Calculated properties

α-cristobalite SiO2(101) surface with 4.9 single silanols/nm², etch step (*O)3SiH + HCl(g) → (*O)3SiCl + H2(g) (HCl replacing H), 1.63 nm² cell by transition-state theory on RPBE//r2SCAN+rVV10 (remark: r2SCAN+rVV10 missed its lab check on barriers) -> common logarithm of the rate in s⁻¹ per empty site for crossing the barrier from the gas at 1 Torr and 25 °C -27.5, common logarithm of the rate in s⁻¹ per empty site for crossing the barrier from the gas at 1 Torr and 250 °C -14.6, common logarithm of the rate in s⁻¹ per empty site for crossing the barrier from the gas at 1 Torr and 600 °C -7.6, common logarithm of the rate coefficient in s⁻¹ for crossing the barrier from the adsorbed state at 25 °C -19.9
α-GaN, In(Ga)–H(i) pair, charge -1, Cs symmetry, local vibrational mode: the 2nd highest of 3 by r2SCAN meta-GGA -> harmonic vibrational frequency 1374 1/cm, harmonic mode frequency ω (72-site supercell, Brillouin zone sampled at one point) 1387 1/cm, harmonic vibrational frequency of the deuterated defect (H → D) 1001 1/cm
single Mn atom on free-standing ML 1T-PtS2 with a top-bottom S vacancy pair at the shortest possible separation, where it lands, in a periodic sheet of 46 atoms by r2SCAN+rVV10 -> ε_HOMO relative to E_vac on the atom's side -5.87 eV, E_LUMO vs. vacuum level on the side with the atom -4.93 eV
amorphous In-Ga-Zn-O (In:Ga:Zn = 1:3:6), O atom (of a hydroxyl; neighbours Ga at 1.86 Å (which has 4 O), Zn at 1.91 Å (4 O); H at 1.005 Å; 1.0 Å from the defect) at interstitial H (charge +1; as a hydroxyl; nearest metals Zn at 2.4 Å, Ga at 2.5 Å, Zn at 2.6 Å, Zn at 2.8 Å and Zn at 2.9 Å) by HSE06 on r2SCAN geometries (remark: such values missed their lab check; a learned potential made the glass) -> ¹⁷O quadrupolar coupling constant C_Q 5.94 MHz, EFG asymmetry parameter η 0.70
rutile TiO2 supercell (8 formula units) with 1 Zr substituting for Ti, stress-free, space group C2/m, the ideal rutile cell's axes a ≤ b by DFT-LDA (remark: the same calculation in PBEsol on the r2SCAN+rVV10 structure missed its lab check) -> electronic dielectric constant along a 6.93, ε_∞ (E ∥ b) 6.93, c-axis electronic dielectric constant 8.22
O vacancy near the HfO2/SiO2/Si0.75Ge0.25(001) interface (Si0.75Ge0.25 strained to Si), 0.3 Å into the Si0.75Ge0.25 from interface 1, the upper (001) face of Si0.75Ge0.25 against SiO2, total charge 0, reaction: Si-Si + HF → Si-F + H-Si by r2SCAN meta-GGA (remark: one path at one site in one model; only H's modes are counted; not checked against measurements) -> ZPE correction to the forward barrier (H) -0.154 eV, zero-point energy correction to the forward activation energy, with deuterium -0.109 eV, zero-point correction to the reverse barrier with hydrogen -0.072 eV, ΔZPE of the reverse barrier with deuterium -0.051 eV, ΔE_ZPE (reaction, H) -0.081 eV, zero-point vibrational energy (ZPVE) correction to the energy of reaction, deuterium case -0.057 eV
bare Si(100), with buckled dimers (p(2×2)), O atom (bonded to C) of intact adsorbed CO2, coverage 0.85 per nm² by r2SCAN+rVV10 -> bond length d(O-C) 1.19 angstrom, z − z(top heavy atom of the adsorbate-free surface) 2.5 angstrom
TaN(100) (cubic, clean, distorted), F atom (bonded to Ta of the surface; F-surface Ta 1.91 Å; one of 3 alike) of reacted hexafluorobutadiene (split into C4F2 (on N and Ta) and 4 × F (on Ta)), coverage 0.65 per nm² by RPBE ΔSCF on r2SCAN+rVV10 geometries (remark: its lab check passed, but had no case like this; the thin slab distorts; the surface is metastable, as it has a lower form; the slab is probably too thin, so it may be 0.4 eV off; other products may be lower) -> Fermi-referenced F 1s XPS binding energy calibrated to a single measured peak 684.14 eV
clean Mo(110) surface, Co atom (in C5H5Co; bonded to 5 C, and to 4 Mo of the surface) of the adsorbed product of the step Co(C5H5)(CO)* → Co(C5H5)* + CO* (earlier: CoCp(CO)2 dissociates at its bond to CO), coverage 0.89 per nm² by r2SCAN ΔSCF on r2SCAN+rVV10 geometries (remark: its lab check passed, but had no case like this; its calibration, in a metal, may not carry over; the product may have lower forms; less sure for a transition metal in a compound) -> Fermi-referenced Co 2p3/2 XPS binding energy calibrated to a single measured peak 778.59 eV
hexafluorobutadiene adsorbed on bare bixbyite In2O3(111), coverage 0.56 per nm², intact by RPBE-D3//r2SCAN+rVV10 (remark: not checked against measurements; electrons probably enter the slab's conduction band, so it's sensitive to the cell and method; a lower structure may have been missed; a bond of the surface opens) -> adsorption energy (negative if bound) -2.52 eV
zinc-blende SiGe, C(Si)–V(Si) pair, an ordered alloy, charge -1, spin 1/2, about Cs symmetry, nucleus: C with 4 Ge at 2.07 to 2.09 Å, part of the defect, 4.51 Å from the atom with the most spin by r2SCAN on HSE06 geometries (remark: the ground state is unsure; may be spin-contaminated) -> ∫(ρ↑ − ρ↓) dV over the atom's Voronoi cell -0.023 electrons
amorphous In-Ga oxide (In:Ga = 1:1), O atom (bonded to 3 In and 1 Ga; to 2 In and 1 Ga without the defect; 3.25 Å from the defect) at interstitial H (charge -1; as a hydroxyl; nearest metals In at 2.6 Å, In at 2.7 Å, Ga at 2.8 Å, In at 2.8 Å and In at 3.0 Å) by HSE06 on r2SCAN geometries (remark: such values missed their lab check; a learned potential made the glass; the structure isn't a minimum in HSE06; metals trap two of the electrons, and in HSE06 such forms are almost never as stable as charge +1; includes a lasting rearrangement of the glass) -> ¹⁷O quadrupolar coupling constant C_Q -2.19 MHz